HSE06 with spin–orbit coupling run on zinc-blende HgSe (F-43m), holes finished: peak thermoelectric power factor per relaxation time at 300 K for a thermopower magnitude of 100 μV/K or more = 5.2 ×10¹⁰ W/(m K² s), peak thermoelectric power factor per relaxation time at 600 K for a thermopower magnitude of 100 μV/K or more = 21 ×10¹⁰ W/(m K² s)